Calculated properties

Task: estimate the v2-sregTM result for Y2Co2Cu in Immm (on the lattice of Y2Ir2Cu).
Answer: magnetic moment per atom 0.15 μ_B/atom

Q: What does PBEsol give for TiNb4CN4 in P3m1?
A: The formation energy per atom is -1.17 eV/atom.

Task: estimate the HSE06 result for Au2BeSiSe4 in No. 121.
Answer: frequency of the highest optical mode at Γ in the computed cell 507.5 1/cm

Q: What does r2SCAN give for Mo4Ti2Nb3 in No. 164 (at the lattice parameters of Nb3W2Mo4)?
A: The phonon-limited in-plane resistivity ρ_ab at 300 K is 37.34 μΩ·cm, the c-axis electron-phonon resistivity at 300 K is 38.14 μΩ·cm, the dimensionless electron–phonon coupling λ_el-ph is 0.902 and the mean free path l_e of conduction electrons at 300 K is 2.683 nm.

Task: estimate the HSE06 result for V2WC3 in No. 38 (remark: doubtful: it includes the strain energy of another functional's geometry).
Answer: formation energy per atom -0.16 eV/atom

Task: estimate the HSE06 result for AlGaSc in No. 51 (remark: without LO-TO splitting).
Answer: highest phonon wavenumber at q = 0 (without LO–TO splitting) 421 1/cm

Task: estimate the PBEsol result for Al2Fe7 in No. 164.
Answer: lattice parameter along the a axis 4.008 Å, lattice constant c 7.333 Å, density 7.243 g/cm³ and mean distance to the closest neighbouring atom 2.395 Å

Task: estimate the PET-OMAD-S (machine-learned potential) result for CuZnIrTi in No. 216.
Answer: formation energy per atom -0.33 eV/atom

Q: What does r2SCAN give for NbTa2LiO8 in No. 5?
A: The density is 7.118 g/cm³, the mean distance to the closest neighbouring atom is 1.912 Å, the lattice parameter along the a axis is 9.438 Å, the cell length b is 11.57 Å, the lattice constant c is 5.038 Å and the lattice parameter β (conventional cell) is 90.84 degrees.

Task: estimate the LDA result for Cu2C4N2H4IBr in No. 1.
Answer: computed energy gap 0.81 eV

Q: What does r²SCAN+D3(BJ) give for ZrKO3 in No. 12?
A: The volume is 14.3 Å^3/atom.

Q: What does mTASK give for Li2H4O2BrI in No. 25 (uniaxial strain ∥ [001]: +1%, transverse dimensions constant)?
A: The computed minimum vertical band gap is 7.135 eV.

Q: What does PBEsol give for Be2CaBa3N4 in No. 38 (remark: doubtful)?
A: The average electronic part of the relative permittivity is 6.632 and the long-wavelength refractive index n_∞ averaged over polarisation directions is 2.575.

Task: estimate the PBEsol result for Pb5SrTe6 in No. 12 (ε_biax = +3% in the (010) plane) (remark: doubtful).
Answer: average electronic part of the relative permittivity 20.20 and long-wavelength refractive index n_∞ averaged over polarisation directions 4.494

Task: estimate the r2SCAN result for Nb2MgO5 in No. 63 (at the lattice parameters of MgTi2O5) (remark: without LO-TO splitting).
Answer: highest phonon wavenumber at q = 0 (without LO–TO splitting) 937 1/cm

Task: estimate the vdW-DF-cx result for AlCoIrZr in No. 216 (ε_biax = +1.2% in the (001) plane).
Answer: magnetic moment per atom 0.25 μ_B/atom

Q: What does HSE06+D3(BJ) give for Mo3S3Se2Te in No. 156 (remark: doubtful: it includes the strain energy of another functional's geometry)?
A: The formation energy per atom is -0.73 eV/atom.

Q: What does MACE-MPA-0 (machine-learned potential) give for NaBO2 in No. 122 (remark: without LO-TO splitting)?
A: The highest phonon wavenumber at q = 0 (without LO–TO splitting) is 953 1/cm.

Task: estimate the r²SCAN+rVV10 result for GeIn4STe6 in No. 164.
Answer: density 6.257 g/cm³, mean distance to the closest neighbouring atom 2.879 Å, lattice parameter along the a axis 4.181 Å, lattice constant c 23.31 Å and In-site bond length averaged over the 6 nearest neighbours 2.948 Å

Task: estimate the r2SCAN result for InGa3TlSb5 in R3m.
Answer: density 5.945 g/cm³, mean distance to the closest neighbouring atom 2.697 Å, lattice parameter along the a axis 4.473 Å, lattice constant c 55.00 Å and Tl-site bond length averaged over the 4 nearest neighbours 2.831 Å

Q: What does LDA give for PbSn2SSeTe in No. 107 (remark: doubtful: it includes the strain energy of another functional's geometry)?
A: The energy of mixing ΔE_mix (reference states: Pb3SSeTe and Sn3SSeTe, both in space group I4mm) is -11.58 meV per atom.

Q: What does HSE06+D3(BJ) give for Ag2TeF6 in No. 148?
A: The computed minimum vertical band gap is 4.412 eV, the m_h* (harmonic average over directions) is 5.663 mₑ, the modulus of rigidity (Hill average) is 7.37 GPa, the Young's modulus (Voigt–Reuss–Hill average) is 20.11 GPa, the elastic constant C11 is 65.39 GPa and the elastic constant C12 is 43.41 GPa.

Q: What does LAK give for V2HfO in No. 65?
A: The volume is 13.7 Å^3/atom.

Q: What does r²SCAN+SOC give for AlCuSeTe in No. 9?
A: The formation energy per atom is -0.57 eV/atom.

Task: estimate the r²SCAN+D3(BJ) result for Rb2P5N in No. 69 (remark: doubtful).
Answer: effective mass of electrons 0.85 mₑ

Q: What does GW (G₀W₀@r²SCAN) give for Cs2CaCd2S4 in C2/m?
A: The computed minimum vertical band gap is 3.525 eV.

Task: estimate the PBEsol result for AlKSe2 in No. 5.
Answer: formation energy per atom -1.08 eV/atom

Q: What does r2SCAN give for Mo5Nb2Ta in No. 139 (ε_biax = -1% in the (001) plane)?
A: The lattice parameter along the a axis is 4.482 Å, the lattice constant c is 12.90 Å, the density is 10.85 g/cm³, the mean distance to the closest neighbouring atom is 2.754 Å, the min. Ta–1NN distance is 2.751 Å and the longest Ta–X distance (X = first-shell neighbor) is 2.751 Å.

Q: What does r2SCAN give for ordered Mg0.5Zn0.5O in No. 187 (ε_biax = +2% in the (10-10) plane)?
A: The energy relative to the unstrained structure is 4.448 meV per atom and the average in-plane normal stress (+ tensile, − compressive) is 3.258 GPa.

Q: What does AM05 give for Ti3Sn in P4/mmm?
A: The computed energy gap is 0.00 eV.

Task: estimate the HSE06 result for AlIn4As3Sb2 in No. 44.
Answer: volume 29.8 Å^3/atom

Task: estimate the PET-OMAD-S (machine-learned potential) result for WCu2Al in P4/mmm (remark: doubtful: it relaxed to a cell whose proportions differ from the given one's by over 8%).
Answer: incompressibility 165 GPa